Calculated properties

Al4Cu3Mn in P4/mmm, tetragonal, neutral Mn vacancy, cell size N_atoms = 32 | DFT-PBEsol | density of states within about 0.4 eV of the Fermi level 0.404 states/eV per atom | spin polarisation near the Fermi level -25.05 % | net spin moment of the cell 3.934 μB | largest spin moment on one atom 2.116 μB
AsGa2InN2 in Imm2, orthorhombic, neutral Ga vacancy (next to 4 N), cell size N_atoms = 30 | DFT (LDA) | density of states within about 0.4 eV of the Fermi level 0.171 states/eV per atom